Computed values

[TM] PtTe (No. 166), Be-for-Pt substitution, 1 in 14: density of states within about 0.4 eV of the Fermi level = 0.459 states/eV per atom
[DFT-HSE06] Sn₂FeZr₆ (No. 189): density of states within about 0.4 eV of the Fermi level = 0.778 states/eV per atom
[HSE03] Sc4PdGa3 (P4/mmm), neutral Pd-on-Sc antisite (8-fold site), 32-atom cell: density of states within about 0.4 eV of the Fermi level = 0.468 states/eV per atom
[vdW-DF2] Ti₅Hf₂N₇ (No. 166), Pb-for-Ti substitution (site 3 of 3), 6.67% Pb: density of states within about 0.4 eV of the Fermi level = 0.402 states/eV per atom
[DFT-r2SCAN] Mg5PdZn2 (Fmmm), Ag substituting for Pd, 1 in 4 (remark: doubtful): density of states within about 0.4 eV of the Fermi level = 0.293 states/eV per atom
[WC] AlAu₂Ti (No. 225): density of states within about 0.4 eV of the Fermi level = 0.653 states/eV per atom
[DFT-HSE06] SnGe₃Si₉C (No. 8): density of states within about 0.4 eV of the Fermi level = 0.051 states/eV per atom, energy of mixing from Ge4Si9C and Sn4Si9C in the Cm structure = 12.44 meV/atom
[DFT-HSE06] Sn₃AuSb (No. 14): density of states within about 0.4 eV of the Fermi level = 0.366 states/eV per atom